r2SCAN+rVV10 gives Bi2Mg (C2/m) an enthalpy of formation of -0.06 eV/atom.

r2SCAN+rVV10 gives PdBa2Si (R3m) an enthalpy of formation of -0.58 eV/atom.

r2SCAN+rVV10 gives CaPb2SnSe4 (P2/m) an enthalpy of formation of -1.01 eV/atom.

r2SCAN+rVV10 gives C8H13NO3S (P2_1) an enthalpy of formation of -0.29 eV/atom.

r2SCAN+rVV10 gives PuI2F4 (P-1) an enthalpy of formation of -2.70 eV/atom.

DFT (r2SCAN) gives NaAuS3 (C2/c) an enthalpy of formation of -0.42 eV/atom.

DFT (r2SCAN) gives PuNaCsO3 (P2_1/m) an enthalpy of formation of -2.45 eV/atom.

DFT (r2SCAN) gives UIrGa5 (P4/mmm) an enthalpy of formation of -0.54 eV/atom.

DFT (r2SCAN) gives Cu7Ni5Ca (Imm2) an enthalpy of formation of -0.02 eV/atom.

r2SCAN+U predicts that NiZnK2F6 (Fm-3m) has an enthalpy of formation of -2.76 eV/atom.

DFT (r2SCAN) predicts that Ir3ZnBa4O12 (R-3m) has an enthalpy of formation of -1.91 eV/atom.

DFT (r2SCAN) gives FeCoNi6 (P4/mmm) an enthalpy of formation of -0.05 eV/atom.